Calculated properties

According to r2SCAN meta-GGA, MgB2S4 in I4/m has a static dielectric constant of 9.4.

According to r2SCAN meta-GGA, ilmenite-type sodium metaniobate in R-3 has a static dielectric constant of 14.1. In the lab, NaNbO3 (perovskite, Pbcm) shows a static permittivity of 350.